First-principles data

Al2MgO6Zr (P-3m1, No. 164) / SevenNet-0 (machine-learned potential) (remark: without LO-TO splitting) / highest phonon wavenumber at q = 0 (without LO–TO splitting): 882 1/cm
Ba3InLa3O9 (R3, No. 146) / SCAN+rVV10 (remark: doubtful) / hole conductivity effective mass (directional harmonic mean): 2.283 mₑ
FeMnPdRh (I-4m2, No. 119) / LDA (VWN) / magnetic moment per atom: 0.0 Bohr magnetons per atom
monoclinic aluminum niobate, shear strain of +3% between the [100] and [010] directions / r2SCAN meta-GGA / energy difference ΔE with respect to the unstrained lattice: 2.115 meV per atom / shear stress: 1.924 GPa
ReSe4W (P-3m1, No. 164) / mTASK / theoretical band gap E_g: 0.0 eV
barium titanium sulfide (Pm-3m, No. 221) / DFT (PBEsol) / density of states N(E) averaged over approximately E_F ± 0.2 eV: 0.265 states/eV per atom / G_Hill: 41.29 GPa / VRH-averaged elastic modulus E: 106.1 GPa / elastic tensor component C11: 140.6 GPa / elastic tensor component C12: 52.77 GPa / elastic tensor component C44: 39.63 GPa
vacancy-ordered double perovskite Br6Rb2Se (Fm-3m, No. 225), +1.2% uniaxial strain parallel to [111] / DD-r²SCANH / theoretical band gap E_g: 3.4 eV
Na2HgSiSSe3 (Cm) / HSE06 hybrid DFT / theoretical band gap E_g: 1.6 eV
BaFeO6ScSr (F-43m, No. 216) / r2SCAN meta-GGA (remark: not the ground state) / density ρ: 5.678 g cm⁻³ / mean NN distance: 2.071 Å / a-axis length: 7.902 Å / average distance from the Fe site to its 6 nearest neighbors: 1.862 Å
CH7N7O4 (Pc, No. 7), under biaxial strain of -2% in the (001) plane / rVV10 (remark: doubtful) / hole conductivity effective mass (directional harmonic mean): 3.917 mₑ
LaY2ScP4 (Imma), -2.25% biaxial strain in the (001) plane, other dimensions held / DFT (PBEsol) / energy difference ΔE with respect to the unstrained lattice: 16.00 meV per atom / mean in-plane stress (negative in compression): -5.220 GPa
Hf4BO3 (Pm-3m) / DFT-LDA (remark: doubtful: it includes the strain energy of another functional's geometry) / formation energy per atom: -2.2 eV/atom
Br4CsLi2Rb (Imm2, No. 44), shear strain of +1.2% between the [100] and [010] directions / r²SCAN+D3(BJ) / electron band mass: 0.39 mₑ
Pt3Se6TaTe2 (P3m1, No. 156) / rev-vdW-DF2 / a-axis length: 3.775 Å / length of lattice vector c: 22.05 Å / density ρ: 9.126 g cm⁻³ / mean NN distance: 2.600 Å
SrRuTeO6 (P-31m) / r2SCAN meta-GGA (remark: doubtful: the cells may be in different spin or electronic states, so their differences needn't come from the stated change) / relative energy E_rel (reference: P312 ordering): 193.0 meV per atom
Sn4GeTe5 (I4) / r2SCAN meta-GGA / average volume per atom: 32 Å³/atom
Fe2PdTi3 (P4/mmm, No. 123) / MACE-MPA-0 (machine-learned potential) (remark: without LO-TO splitting) / highest phonon wavenumber at q = 0 (without LO–TO splitting): 299 1/cm
Co2HfNiSi5 (P3m1, No. 156), +1.6% uniaxial strain parallel to [0001] / DFT (PBEsol) / average volume per atom: 14 Å³/atom
rhombohedral lanthanum gallate, shear strain of +5.4% between the [0001] and [1-100] directions / r2SCAN meta-GGA / electron band mass: 0.46 mₑ
molybdenum ditelluride, two-dimensional crystal, in-plane ε_xx = ε_yy = +3.2% / DFT (PBEsol) / electron work function: 4.7 eV
AsGa3PSb (P3m1, No. 156), -1% uniaxial strain parallel to [0001] / r2SCAN meta-GGA / energy difference ΔE with respect to the unstrained lattice: 1.043 meV per atom / uniaxial stress (+ tensile, − compressive): -1.355 GPa
CuS2O7 (P-1) / LDA+U (remark: doubtful) / hole conductivity effective mass (directional harmonic mean): 2.623 mₑ
Ag2Au2Cu (I4mm, No. 107), constrained to the Ag2CuIn2 lattice / HSE06 hybrid DFT / theoretical band gap E_g: 0.0 eV
La2BiTe (Cmme), -0.75% biaxial strain in the (001) plane / PET-OMat-S (machine-learned potential) / average volume per atom: 35 Å³/atom
InRu4Zr5 (P4/mmm, No. 123), +1.2% uniaxial strain parallel to [100] / mBEEF / energy difference ΔE with respect to the unstrained lattice: 1.993 meV per atom / uniaxial stress (+ tensile, − compressive): 3.156 GPa
In3GaAs3P (P4/mmm), -2.4% biaxial strain in the (001) plane / MACE-MPA-0 (machine-learned potential) / energy difference ΔE with respect to the unstrained lattice: 12.79 meV per atom / mean in-plane stress (negative in compression): -4.155 GPa
BaO3Sb (C2/m, No. 12), +2.25% uniaxial strain parallel to [001] / HSE06 hybrid DFT / a-axis length: 10.40 Å / b-axis lattice constant: 5.931 Å / length of lattice vector c: 6.136 Å / density ρ: 6.671 g cm⁻³ / mean NN distance: 2.192 Å / shortest Sb nearest-neighbour distance: 2.003 Å
MgB4 (Pnma), +3.6% biaxial strain in the (001) plane / HSE06 hybrid DFT / theoretical minimum direct band gap: 0.765 eV / hole conductivity effective mass (directional harmonic mean): 0.173 mₑ / energy difference ΔE with respect to the unstrained lattice: 21.59 meV per atom / mean in-plane stress (negative in compression): 10.63 GPa
zinc-blende cobalt mononitride / optB88-vdW / average volume per atom: 10 Å³/atom
O7SSn4 (R3, No. 146), shear strain of +4.5% between the [0001] and [1-100] directions / rMGGAC (remark: doubtful: the run may have ended in a false, metastable or unconverged electronic or spin state) / theoretical band gap E_g: 0.9 eV
Mg4O16Te3W (C2, No. 5), under biaxial strain of -2% in the (001) plane / PET-OMAD-S+D3(BJ) (machine-learned potential) / energy difference ΔE with respect to the unstrained lattice: 7.514 meV per atom / mean in-plane stress (negative in compression): -5.642 GPa
Ca3OTe2 (P-3m1) / HSE06 hybrid DFT / average volume per atom: 25 Å³/atom